First-principles data

1. anatase TiO2 in I41/amd, Pd substituting for Ti, 1 in 10: DFT-PBEsol substitutional energy 9.1 eV
2. CaPd2Au4 in I4/mmm: r2SCAN-L density of states within about 0.4 eV of the Fermi energy 0.368 states/eV per atom
3. cubic intermetallic NbIr₃ in Pm3̄m, No. 221: HSE12s density of states within about 0.4 eV of the Fermi energy 0.248 states/eV per atom
4. monoclinic PbCd₅S₃Te₃ in Cm, No. 8, neutral lead on the cadmium site (site 4 of 5), calculated in a cell of 36 atoms: DFT-r2SCAN average outward displacement of the defect's nearest neighbors 0.185 Å, maximum atomic displacement in the host lattice 0.434 Å
5. YCuIn in P-62m, (10-10) surface, 6.4 Å film: DFT-HSE06 (remark: doubtful: it includes the strain energy of another functional's geometry) γ_surf 1.4 J/m2
6. orthorhombic intermetallic Au₂Al in Cmc2₁, No. 36, (0 1 0) slab, 17.7 Å thick film: DFT-r2SCAN WF 4.7 eV
7. triclinic SrMg₅SeS₅ in P1, No. 1: DFT (LDA) harmonic mean of the directional hole effective masses 0.531 m_0
8. triclinic intermetallic Pt₃AgAuCu₂ in P1, No. 1: HISS calculated bandgap 0.0 eV
9. monoclinic CsH₄AlO₂F₄ in C2/c, No. 15, neutral vacancy on the fluorine sublattice (site 1 of 2), calculated in a cell of 24 atoms: DFT-PBEsol (remark: doubtful: a label or description may not fit the structure that was computed) calculated max. energy gap near EF 4.694 eV, calculated E_gap (HOMO-LUMO) 0.308 eV
10. orthorhombic CaPtAs (calcium platinum arsenide) in Pmc2₁, No. 26, (1 1 0) slab, 7.8 Å thick film: r2SCAN+rVV10+SOC (remark: doubtful: it includes the strain energy of another functional's geometry) γ_surf 1.4 J/m2
11. TiTaW2 in F-43m, (110) surface, 9.0 Å film: HSE12s+SOC WF 4.8 eV
12. indium vanadate-V: DD-RSH-CAM calculated max. energy gap near EF 4.091 eV, calculated E_gap (HOMO-LUMO) 4.091 eV
13. tetragonal intermetallic Rh₄Co₅ in I4/mmm, No. 139, (1 0 0) slab, 7.7 Å thick film: HISS (remark: doubtful: it includes the strain energy of another functional's geometry) γ_surf 2.1 J/m2
14. intermetallic Mg₃La, slab model of the (0001) surface, roughly 8 angstroms thick: DFT-HSE06 calculated bandgap 0.0 eV
15. monoclinic intermetallic Ca₂Ag₂CuNi₇ in Pm, No. 6: SevenNet-0 (machine-learned potential) GH 40.18 GPa, VRH-averaged elastic modulus E 107.4 GPa, highest phonon frequency at q = 0 for the cell used in the calculation 261.8 1/cm, E_mix (ref. CaAgCu₄ and CaAgNi₄, both F4̄3m) -0.891 meV/atom, Poisson's ratio νH in the Hill approximation 0.337, vL (polycrystal) 4.692 km/s
16. Ta6FeGa2 in P-62m: DFT-PBEsol density of states within about 0.4 eV of the Fermi energy 0.632 states/eV per atom